According to r2SCAN+D3(BJ), ScTiP2 (scandium titanium phosphide) in #166 (under an applied pressure of 15 GPa) has an average volume per atom of 15.1 A^3/atom.
At the DFT-PBEsol level, LuNbGe4 (lutetium niobium germanide) in #38 (lattice parameters set to LuHfGe4 values) (remark: doubtful: it relaxed to a cell whose proportions differ from the given one's by over 8%) shows a theoretical band gap of 0.00 eV.
At the DFT (r2SCAN) level, ordered MgSnSe1.5Te0.5 in #8 (under biaxial strain of -3% in the (100) plane) shows an a-axis lattice constant of 14.05 Å, a unit cell dimension b of 4.013 Å, a c-axis length of 7.168 Å, a volumetric mass density of 5.424 g/cm^3, a mean nearest-neighbour distance of 2.819 Å and a d_min(Sn–first shell) of 2.918 Å.
At the PET-OMAD-S (machine-learned potential) level, beta-molybdenum disilicide (under +5.4% shear between [1-100] and [0001]) shows a lowest q = 0 optical phonon frequency ν_opt (minus sign if imaginary) of 184.8 cm-1.
According to DFT-PBEsol, intermetallic RuRh3 in #47 has an enthalpy of formation of 0.01 eV atom⁻¹.
At the PET-OMAD-S (machine-learned potential) level, B2PAs in #122 shows an average volume per atom of 12.5 A^3/atom.
At the SevenNet-l3i5 (machine-learned potential) level, Hf2Ti2CN3 in P3m1 shows an average volume per atom of 11.0 A^3/atom.
According to MS2, indium (In) in #63 (remark: doubtful) has a ⟨v_F⟩ of 14.23 10⁵ m/s.
At the DFT-PBEsol level, intermetallic WIr in #65 (lattice parameters set to VIr values) shows a N(E) within ~0.2 eV of E_F of 0.692 states/eV per atom, a ⟨v_F⟩ of 4.247 10⁵ m/s, a free-carrier plasma energy averaged over all directions of 5.749 eV and an orientationally averaged ρλ figure of merit of 7.945 10⁻¹⁶ Ω m².
According to HSE12s, intermetallic BaLaZn4 in #191 (remark: without LO-TO splitting) has an ω_max(Γ) of 149 cm-1.
At the PET-OMat-S (machine-learned potential) level, intermetallic CoNi3Al8 in #221 shows an average volume per atom of 15.2 A^3/atom.
According to DFT (LDA), ordered In0.5Ga0.5SbSeTe2 in #6 has an average volume per atom of 27.4 A^3/atom.